First-principles data

We ran r2SCAN on the point defect In<sub>Zn</sub> in ZnAs<sub>2</sub> (P4<sub>3</sub>2<sub>1</sub>2) (1 out of 16) and found that its substitution energy is 0.85 eV.
When a (001)-oriented slab of Mg<sub>2</sub>Pd<sub>2</sub>Ga<sub>3</sub> (slab thickness of about 12 Å, indexed in the ordered cell, Ga atoms nearest the surface replaced with Zn) is calculated with HSE12s, the work function is 3.84 eV.
We ran PBEsol on the (110) surface of LaZnAl (C2/m) (11.8 Å film) and found that its surface energy is 1.40 J/m².
We ran PBEsol on MgAl<sub>2</sub>Nb<sub>6</sub>C<sub>3</sub> (Cm) (remark: doubtful: it relaxed to a cell whose proportions differ from the given one's by over 8%) and found that its bulk modulus is 166 GPa.
When the (1 1 0) facet of RhPdZnGa (F-43m) (thickness t = 4.2 Å) is calculated with HSE06, the density of states within about 0.2 eV of the Fermi level is 0.320 states/eV per atom.
We ran HSE06 on a (100)-oriented slab of AgNiO<sub>2</sub> (slab thickness of about 10 Å, indexed in the ordered cell, O atoms nearest the surface replaced with S) (remark: doubtful) and found that its ionization energy is 5.69 eV.
We ran PBEsol on the (0 1 0) facet of SiGe (P2<sub>1</sub>/m) (7.8 Å layer with hydrogen surface passivation) and found that its electron affinity is 3.43 eV.
We ran GAM on a (11-20)-oriented slab of Rb<sub>3</sub>HCl<sub>2</sub> (around 9 Å thick, {110} surface in the parent cubic setting, substitutional K on the outermost Rb sites) and found that its ionization energy is 3.81 eV.